Computed values

formula & system & theory & remark & quadrupole coupling C_Q of ⁶⁷Zn [MHz] & field-gradient asymmetry η \\
\hline
low-density a-InGaZnO$_{4}$ (ρ = 5.24 g/cm³) & Zn atom (bonded to 5 O; 3.76 Å from the defect) at an O vacancy (charge 0; the missing O was bonded to 2 In and 1 Zn; nearest metals In at 1.6 Å, In at 1.7 Å, Zn at 2.2 Å, Ga at 3.2 Å and Zn at 3.3 Å) & r²SCAN & such values missed their lab check; a learned potential made the glass & -29.6 & 0.24 \\